Computed values

Within r²SCAN with HSE06's shift, amorphous Ge16Sb19Te22Se43 (at.%) (remark: a learned potential made the glass) is found to have a refractive index n at λ = 1550 nm of 3.285.

Within r²SCAN with HSE06's shift, amorphous Se90As10 (remark: a learned potential made the glass) is found to have a refractive index n at λ = 1550 nm of 2.677.

amorphous Ge18As12Se45S25 (at.%) was studied in r²SCAN with HSE06's shift (remark: a learned potential made the glass), where its refractive index n at λ = 1550 nm equals 2.375.

Within r²SCAN with HSE06's shift, amorphous Ge22As9Se62S7 (remark: a learned potential made the glass) is found to have a refractive index n at λ = 1550 nm of 2.419.

Within r²SCAN with HSE06's shift, amorphous Ge31Te38S31 (at.%) (remark: a learned potential made the glass) is found to have a refractive index n at λ = 1550 nm of 3.157.

Within r²SCAN with HSE06's shift, amorphous As5Te45S50 (at.%) (remark: a learned potential made the glass) is found to have a refractive index n at λ = 1550 nm of 3.966.

amorphous Ge23As19Se58 was studied in r²SCAN with HSE06's shift (remark: a learned potential made the glass), where its refractive index n at λ = 1550 nm equals 2.700.

amorphous Ge47Se39Te14 was studied in r²SCAN with HSE06's shift (remark: a learned potential made the glass), where its refractive index n at λ = 1550 nm equals 3.872.